First-principles data

We ran r2SCAN+rVV10 on triclinic BaCu2Te2Se6 (P-1) and found that its mean Bader basin volume V_Bader of Ba is 28.1 Å3, its mean Bader basin volume V_Bader of Cu is 13.4 Å3, its mean Bader basin volume V_Bader of Te is 30.0 Å3 and its mean Bader basin volume V_Bader of Se is 30.7 Å3.